niobium vanadium oxide (NbV₃O₈) (Pm, #6) was studied in PBEsol, where its volume equals 11.2 Å3/atom.
Cd₄HgS₄Se (P1, #1) was studied in GW (G0W0@r2SCAN), where its theoretical maximum gap around the Fermi energy equals 1.258 eV and its theoretical ε(lowest unoccupied) − ε(highest occupied) equals 1.258 eV.
Within r2SCAN, La3Pt4Ge2 (C2/m) is found to have a lattice parameter a of 11.31 Å, a lattice parameter b of 4.337 Å, a c-axis lattice parameter of 8.703 Å, a theoretical density of 10.82 g/cm3, a mean NN distance of 2.697 Å and a lattice parameter β (conventional cell) of 105.2 degrees.
Within MS-PBEl, the neutral point defect Va_{Mg} in Mg₂NiAg intermetallic (Fm-3m, #225) (32-atom simulation cell) is found to have an electronic density of states near the Fermi level (within about 0.4 eV) of 0.454 states/eV per atom.
The (001) surface of Ni3P (Cmcm) (9.9 Å film) was studied in HISS (remark: doubtful: it includes the strain energy of another functional's geometry), where its γ_surf equals 2.05 J/m^2.
Within LDA, nickel antimonide (Ni₈Sb) (I4/mmm, #139) is found to have an electronic density of states near the Fermi level (within about 0.4 eV) of 1.588 states/eV per atom, a spin polarization P close to the Fermi level of -17.90 % and a largest local magnetic moment (spin contribution) of 0.234 Bohr magnetons.
Ni₁₅In₄Sn intermetallic (P4/mmm, #123) was studied in HSE06 (remark: doubtful), where its enthalpy of formation equals -0.14 eV atom⁻¹.
Within r2SCAN+D3(BJ), BiSb3S2Se2Te2 (Pm) is found to have a volume of 29.1 Å3/atom.
The (110) surface plane of Sc₅Pd₄Zn intermetallic (P4/mmm, #123) (slab thickness = 4.6 Å) was studied in r2SCAN+rVV10, where its electron work function equals 3.57 eV.
Within HSE06, the point defect Se_{Ga} (6-fold site) in β-Ga₂O₃ (substituted fraction x = 1/16) is found to have a theoretical maximum gap around the Fermi energy of 3.295 eV and a theoretical ε(lowest unoccupied) − ε(highest occupied) of 0.000 eV. As measured, undoped Ga2O3 (β, C2/m) has a band gap of 4.8 eV (298 K).
The (110) surface plane of Ag₃Cu₂ intermetallic (P4mm, #99) (slab thickness = 4.0 Å) was studied in PET-MAD-S 1.6 (machine-learned potential), where its γ_surf equals 1.21 J/m^2.
sodium lithium zirconium oxide (Na₂Li₂ZrO₄) (C2/m, #12) was studied in PBEsol, where its enthalpy of formation equals -2.37 eV atom⁻¹.
Within HSE06, In substituting for Zn (next to 4 Ag and 8 Zn) in Ag4Zn5 (I4/mmm) (1 in 15) is found to have a substitutional energy of 0.31 eV.
Within BLYP, the point defect Nb_{Hf} in hafnium titanium germanide (HfTiGe) (P4/nmm, #129) (substituted fraction x = 1/8) (remark: doubtful: it includes the strain energy of another functional's geometry) is found to have a substitutional energy of 0.57 eV.
Within HISS, ZnInSn intermetallic (F-43m, #216) (remark: doubtful) is found to have an electronic density of states near the Fermi level (within about 0.2 eV) of 0.405 states/eV per atom and a mean Fermi speed of 12.78 10⁵ m/s.
The point defect I_{Se} (site 3 of 3) in NbMo₃S₂Se₆ (P-6m2, #187) (substituted fraction x = 1/18) was studied in r2SCAN, where its electronic density of states near the Fermi level (within about 0.4 eV) equals 0.339 states/eV per atom.
Ba₂SrLu₂O₅Te (I4/mmm, #139) was studied in BEEF-vdW, where its mixing enthalpy with respect to P4/mmm Sr₃Lu₂O₅Te and P4/mmm Ba₃Lu₂O₅Te equals -14.90 meV atom⁻¹.
Rh₂ZnSn₄ intermetallic (R-3m, #166) was studied in r2SCAN+SOC, where its electronic density of states near the Fermi level (within about 0.4 eV) equals 0.409 states/eV per atom.
Li₄Si₂TeSe₄S (Cm, #8) was studied in PET-OMat-S+D3(BJ) (machine-learned potential), where its polycrystalline shear modulus in the Voigt-Reuss-Hill approximation equals 15.00 GPa, its polycrystalline Young's modulus (Hill) equals 39.18 GPa, its max. Γ phonon freq. (computed cell) equals 466.2 1/cm, its mixing enthalpy with respect to Cmc21 Li₂SiSe₂S and Cmc21 Li₂SiTeSe₂ equals 11.24 meV atom⁻¹, its νH equals 0.306 and its longitudinal sound velocity vl (polycrystalline) equals 3.938 km/s.
Within r2SCAN+SOC, the (100) surface plane of K₃F₂Br (Immm, #71) (slab thickness = 4.3 Å) is found to have an electron affinity of 0.75 eV.
A neutral Se interstitial in Mo4SSe6Te (P3m1) (48-atom cell, from the pure elements) was studied in SCAN (remark: doubtful: it includes the strain energy of another functional's geometry), where its defect formation enthalpy ΔHf equals 2.40 eV.
The point defect Sn_{Al} (6-fold site) in La₃NiAl₅ intermetallic (P-62m, #189) (6.67% Sn doping) was studied in v2-sregTM, where its electronic density of states near the Fermi level (within about 0.4 eV) equals 0.639 states/eV per atom.
Within LDA, InAt₃ (C2/m, #12) (remark: doubtful: it includes the strain energy of another functional's geometry) is found to have an enthalpy of formation of -0.54 eV atom⁻¹.
The neutral point defect Va_{As} (site 2 of 2) in Al₃N₂As (P3m1, #156) (48-site supercell, all Δμ = 0 relative to the elemental phases) was studied in PBEsol, where its defect formation enthalpy ΔHf equals -0.84 eV.